With DFT-r2SCAN, we obtain for a thin film exposing the (100) face of NiAgZn₄ (~13 Å slab cut parallel to {001} of the tetragonal parent structure, with Cu occupying the outermost Zn sites) a work function of 4.52 eV.
Calculations on an Au₁₂Ge(001) slab (Im-3) (d_slab = 11.5 Å) with DFT-PBEsol yield a work function of 5.10 eV.
With DFT-PBEsol, we obtain for a Ta₃B₂(101) slab (P4/mbm) (d_slab = 5.8 Å) a work function of 3.99 eV.
With DFT-PBEsol, we obtain for the (001) surface of Mn2Pd3Au6 (C2/m) (9.8 Å film) a work function of 4.98 eV.
With DFT-HSE06, we obtain for a Pd₃Au₄Cu(010) slab (C2/m) (d_slab = 8.0 Å) a work function of 5.25 eV.
With DFT-r2SCAN, we obtain for the (110) surface of AgTeSe4 (P2/c) (7.9 Å film) a work function of 5.09 eV.
Calculations on an ordered Hf₀.₅Zr₀.₅TiAs(100) slab (I4mm) (d_slab = 7.5 Å) with DFT-HSE06 yield a work function of 3.78 eV.
Calculations on a Hf₂Se₃(100) slab (P2₁/m) (d_slab = 12.7 Å) with DFT-r2SCAN yield a work function of 4.21 eV.